WC predicts that LiMgSc$_{8}$Ag$_{2}$Zn$_{4}$ in P2/m, monoclinic (remark: doubtful: it includes the strain energy of another functional's geometry) has a ΔE$_{mix}$ vs. R-3m MgSc$_{4}$AgZn$_{2}$ and R-3m LiSc$_{4}$AgZn$_{2}$ of -0.012 meV/atom.

DFT (r2SCAN) predicts that the (010) surface of Ca2AlNbO6 in P21/c (8.1 Å film) has a valence band maximum below the vacuum level of 6.10 eV.

DFT (PBEsol) predicts that the (10-11) facet of MgAgCl$_{3}$ in R-3, rhombohedral (film 10.7 angstroms in thickness) has a valence band maximum below the vacuum level of 6.87 eV.

hybrid DFT (HSE06) predicts that the (001) facet of SrGeN$_{2}$ in P2$_{1}$/c, monoclinic (film 5.2 angstroms in thickness) has a calculated bandgap of 2.31 eV.